Simulation summary

Formula, Space group, Case, Method, Remark, Energy relative to the P-3m1 ordering with 25% unlike pairs [meV per atom]
strontium calcium oxide (SrCaO₂), P-3m1, P-3m1 atomic arrangement with 38% mixed pairs, AM05, doubtful: it includes the strain energy of another functional's geometry, -0.523